Simulation summary

| crystal | symmetry | system | theory | remark | result | measured |
|---|---|---|---|---|---|---|
| CaSc2NbO6 | R32, #155 | P = 9 GPa | PBE | - | calculated band gap 0.00 eV | - |
| Bi2Sb2Se3STe2 | Pm, #6 | - | LDA | - | volume 27.6 Å³/atom | - |
| Li2TaNbO6 | R-3, #148 | +1.5% [11-20] uniaxial strain | PBE | - | calculated band gap 2.76 eV | - |
| TaNbSe8 | P422, #89 | - | rSCAN | - | calculated band gap 0.00 eV | - |
| Li2NaBi | Fm-3m, #225 | - | PBEsol | without LO-TO splitting | highest zone-center phonon frequency 285 cm-1 | - |
| VGe2As | - | sheet, biaxially strained in plane by +1% | PBE | - | mean distance to the nearest neighbour 2.513 Å; height between the outermost atoms 4.038 Å; shortest distance from As to its first shell of neighbours 2.459 Å; longest distance from As to its first shell of neighbours 2.667 Å | - |
| Sn6PAs3 | R-3m, #166 | lattice parameters set to Cd6PAs3 values | PBE | - | calculated band gap 0.00 eV | - |
| 2H-SiC | P63mc, #186 | hexagonal wurtzite as starting point | PBEsol | - | formation energy -0.27 eV/atom | SiC (cubic, beta, F-43m): formation enthalpy = -65.3 kJ/mol (298.15 K) |
| NbWSe4 | - | sheet, +1.5% biaxial strain in its plane | LDA | - | calculated band gap 0.00 eV | - |
| YSc2InN4 | I-4m2 | -2% uniaxial strain along [110] | LDA | - | energy relative to the unstrained cell 5.117 meV/atom; uniaxial stress, positive in tension -6.866 GPa | - |
| HfZr2Se6 | I4/mmm, #139 | - | PBEsol | doubtful: it includes the strain energy of another functional's geometry | formation energy -1.01 eV/atom | - |
| Sn2Ge3Se2Te3 | Cm | -1.5% biaxial strain in the (001) plane | PBEsol | - | lattice constant a 21.64 Å; lattice constant b 4.116 Å; lattice constant c 6.014 Å; density 6.350 g/cm³; mean distance to the nearest neighbour 2.764 Å; shortest distance from Sn to its first shell of neighbours 2.833 Å | - |
| TaNb4N5 | R-3m, #166 | - | PET-OMAD-S (machine-learned potential) | - | bulk modulus 337 GPa | - |
| Pb3TiZr2O9 | Cmmm | - | PBEsol | - | mean electron effective mass 0.53 m_e | - |
| Zr2CN | R-3m, #166 | - | r2SCAN | - | density of states within about 0.4 eV of the Fermi level 0.243 states/eV per atom; energy relative to the P3m1 order -15.00 meV/atom | - |
| GaB5N4P2 | Amm2, #38 | - | PBE+D3(BJ) | - | lattice constant a 6.724 Å; lattice constant b 2.826 Å; lattice constant c 15.15 Å; density 2.788 g/cm³; mean distance to the nearest neighbour 1.561 Å | - |